[PBEsol] InGa3Al2P6 in Cm: formation energy = -0.41 eV/atom
[PBE+D3(BJ)] Sb4S4BrI3 in Pm, +1% [001] uniaxial strain: hole mass (harmonic mean over directions) = 1.093 m_e, energy relative to the unstrained cell = 0.189 meV/atom, uniaxial stress, positive in tension = 0.234 GPa
[MACE-MPA-0+D3(BJ) (machine-learned potential)] ScHO2 in R-3m: formation energy = -2.79 eV/atom [experiment: ScHO2 (orthorhombic): formation enthalpy = -1093.3 kJ/mol (298 K)]
[LDA] W4Se3Te5 in Pm, +1.5% biaxial strain in the (001) plane, other dimensions held: calculated band gap = 0.00 eV
[r²SCAN] HfZrTi2O8 in Pmmm, biaxially strained by +2% in the (001) plane, cell otherwise fixed: calculated smallest direct gap = 2.200 eV
[GFN1-xTB (tight binding)] 27R-SiC in R3m, +1.6% axial strain along [11-20] at fixed cross-section: electron effective mass = 0.58 m_e [experiment: unstrained SiC (phase not stated): electron mass = 0.6 m_e (mean value)]
[PBE] BN in F-43m, +2% biaxial strain in the (001) plane, other dimensions held: lowest optical phonon at the zone centre (negative if imaginary) = 971.3 cm⁻¹, mean electronic relative permittivity = 4.652 [experiment: unstrained BN (zincblende, F-43m): electronic permittivity = 4.46 (300 K)]
[PET-MAD-S 1.6 (machine-learned potential)] rutile GeO2 in P42/mnm, +1% biaxial strain in the (001) plane, other dimensions held: energy relative to the unstrained cell = 2.685 meV/atom, mean in-plane stress, positive in tension = 4.471 GPa
[r²SCAN+rVV10] ZrNbN2 in P-6m2: density of states within about 0.2 eV of the Fermi level = 0.382 states/eV per atom, mean Fermi velocity = 4.223 10⁵ m/s
[PBEsol] Mo2Ni in P-3m1: formation energy = 0.26 eV/atom
[PBEsol] Ge3C in P-6m2: lowest optical phonon at the zone centre (negative if imaginary) = 48.25 cm⁻¹
[PBE+U] Ca2NiNbO6 in P21/m: magnetic moment = 0.10 μB/atom